Computed values

Sr₄HfO₆ (space group R3̄c) by r2SCAN meta-GGA => volume 16 Å³ per atom
Ag₂SnF₇ (space group C2/c) by r2SCAN+rVV10 => volume 17 Å³ per atom